Computed values

With PET-OMAD-S (machine-learned potential), we obtain for the In_Bi defect (next to 3 Bi and 3 Se) in SnBiSe (space group No. 156) (1 out of 8) (remark: doubtful: it includes the strain energy of another functional's geometry) a substitution energy E_sub of 0.02 eV.
With DFT (r2SCAN), we obtain for Te substituting for P in TaCo2P2 (space group P-3m1) (1 in 12) a substitution energy E_sub of 3.31 eV.
With hybrid DFT (HSE06), we obtain for the Hf_Y defect (next to 2 Pt, 1 S and 3 Se) in Y₄PtSe₂S (space group No. 10) (1 out of 16) a substitution energy E_sub of 1.37 eV.
Calculations on the Pb_Ga defect in Hf₆RuGa₂ (space group No. 189) (1 out of 6) with r2SCAN+SOC yield a substitution energy E_sub of 0.70 eV.
With optB88-vdW, we obtain for the As_Te defect in Y₄GeBi₂Te (space group No. 10) (1 out of 4) (remark: doubtful: it includes the strain energy of another functional's geometry) a substitution energy E_sub of 0.12 eV.
Calculations on the I_Br defect (site 1 of 2) in Tl₂PdFBr₃ (space group No. 38) (1 out of 12) with r2SCAN+rVV10 yield a substitution energy E_sub of 0.39 eV.
Calculations on Zn substituting for Ga (site 4 of 5) in In3Ga5Se6S2 (space group Pm) (1 in 10) with r2SCAN+D3(BJ) yield a substitution energy E_sub of 0.64 eV.
With hybrid DFT (HSE06), we obtain for the Co_Rh defect (site 1 of 3) in Sr₂Rh₄CuSb₃ (space group No. 21) (1 out of 12) (remark: doubtful: it includes the strain energy of another functional's geometry) a substitution energy E_sub of 1.25 eV.
With r2SCAN+SOC, we obtain for the Nb_Ti defect (site 2 of 3) in SrPb₂Ti₃O₉ (space group No. 6) (1 out of 6) a substitution energy E_sub of 1.63 eV.
Calculations on the Hf_Zr defect in ZrNi₄P₂ (space group No. 136) (1 out of 4) with PET-MAD-S 1.6 (machine-learned potential) yield a substitution energy E_sub of 0.31 eV.
With DFT-PBEsol, we obtain for the Hg_In defect in InGaSb₂ (space group No. 21) (1 out of 8) a substitution energy E_sub of 0.08 eV.
Calculations on Al substituting for In in In4Ga2As5Sb (space group P2) (1 in 8) with hybrid DFT (HSE06) (remark: doubtful: it includes the strain energy of another functional's geometry) yield a substitution energy E_sub of -0.43 eV.
With DFT (LDA), we obtain for the Se_S defect (5-fold site) in SnGe₃S₂Te₂ (space group No. 6) (1 out of 8) (remark: doubtful: it includes the strain energy of another functional's geometry) a substitution energy E_sub of 0.21 eV.
Calculations on the Cl_O defect in double perovskite Sr₂CoNbO₆ (space group No. 225) (1 out of 24) with DFT (r2SCAN) yield a substitution energy E_sub of 3.72 eV.
With DFT-PBEsol, we obtain for the Ge_Al defect (site 2 of 2) in D022 niobium trialuminide (space group No. 139) (1 out of 27) a substitution energy E_sub of 0.44 eV.
With DFT-PBEsol, we obtain for the Ga_Si defect (site 1 of 2) in SnSiGe₂ (space group No. 115) (1 out of 8) a substitution energy E_sub of 0.01 eV.
Calculations on the C_N defect in Hf₃Zr₆N (space group No. 36) (1 out of 4) with DFT (r2SCAN) yield a substitution energy E_sub of 2.20 eV.
Calculations on Nb substituting for Pd in PdSe2 (space group Pa-3) (1 in 8) with SCAN (remark: doubtful: it includes the strain energy of another functional's geometry) yield a substitution energy E_sub of -0.66 eV.
Calculations on the Mo_Zn defect in zinc-blende ZnS (space group No. 216) (1 out of 16) with hybrid DFT (HSE06) yield a substitution energy E_sub of 3.47 eV.
With MACE-MPA-0+D3(BJ) (machine-learned potential), we obtain for the Si_As defect (site 1 of 2) in Ga₂Al₂PAs₃ (space group No. 42) (1 out of 12) a substitution energy E_sub of 1.46 eV.
Calculations on Ba substituting for Sr (site 2 of 2) in Sr5Cu2O8 (space group I4/mmm) (1 in 15) with DFT (r2SCAN) yield a substitution energy E_sub of 0.67 eV.
With PBEsol+D3(BJ), we obtain for the Cl_S defect in AgCuHgGeS₄ (space group No. 82) (1 out of 16) (remark: doubtful: it includes the strain energy of another functional's geometry) a substitution energy E_sub of 0.89 eV.
With r2SCAN+SOC, we obtain for the Sn_Ta defect (16-fold site) in Ta₃Nb₃Co₇ (space group No. 160) (1 out of 12) a substitution energy E_sub of 0.36 eV.
Calculations on the Au_Co defect in hexagonal MnCoGe (space group No. 194) (1 out of 12) with PET-OMat-S (machine-learned potential) yield a substitution energy E_sub of 1.33 eV.